In3Zn2Li2P5 (space group I-4m2, no. 119), wavelength: 10600 by at 10600 nm, r2SCAN carried to HSE06's gap by Miller's rule → max. d_eff (phase-matched, λ = 10600 nm) 0.00 pm/V, d_eff²/n³ for phase-matched SHG at 10600 nm 0.00 pm²/V², orientationally averaged second-order non-linear coefficient d for a 10600 nm pump 49.50 pm/V, d_max at 10600 nm for E(2ω) ∥ E(ω) 67.63 pm/V